Simulation summary

At the HSE06 level, strontium dioxide (SrO2) (Immm, No. 71) (uniaxial strain ∥ [100]: +2%, transverse dimensions constant) shows a mean distance to the nearest neighbour of 1.844 Å, a shortest distance from O to its first shell of neighbours of 1.485 Å and a longest distance from O to its first shell of neighbours of 1.485 Å.
At the PBEsol level, K4IClBr2 (I-4, No. 82) ((001) biaxial strain, ε_∥ = +2.25%, ε_⊥ = 0) (remark: without LO-TO splitting) shows a highest zone-center phonon frequency of 130 cm⁻¹.
At the PET-MAD-S 1.6 (machine-learned potential) level, Ga3AlAsSbP2 (Pmm2, No. 25) shows a formation energy of -0.43 eV per atom.
According to PET-OMat-S+D3(BJ) (machine-learned potential), beryllium monoxide (BeO) (F-43m, No. 216) (remark: without LO-TO splitting) has a highest zone-center phonon frequency of 718 cm⁻¹. As measured, BeO (bromellite, P63mc) has a highest zone-centre phonon of 1097 cm⁻¹ (Raman).
According to rVV10, Sn3GeSe4 (Pm, No. 6) has a lowest optical phonon at the zone centre (negative if imaginary) of 24.35 cm⁻¹.
At the HSE06@PBE level, calcite-type gallium orthoborate (uniaxial strain ∥ [0001]: +1.6%, transverse dimensions constant) shows a computed band gap of 5.84 eV.
At the HSE06 level, Mg2Hg2ZnS5 (R3m, No. 160) shows a mean electron effective mass of 0.18 electron masses.
At the r²SCAN level, In2Sc3N5 (C2/m, No. 12) (constrained to the Y2Sc3N5 lattice) shows a lowest optical phonon at the zone centre (negative if imaginary) of 111.5 cm⁻¹.